DFT results

compound, space group, method, result
intermetallic Mn14FeCo, P4/mmm, r2SCAN with spin–orbit coupling, "orbital moments (spins along c, Fe) 0.029 μB; orbital moments (spins along [110], Fe) 0.048 μB"
intermetallic Nb2Co3Pt2, C2/m, r2SCAN with spin–orbit coupling, magnetic anisotropy constant 0.55 MJ/m³; magnetic anisotropy energy 0.11 meV per magnetic atom; magnetic anisotropy field 4.1 T; magnetic hardness parameter 2.47; bound on the energy product 22 kJ/m³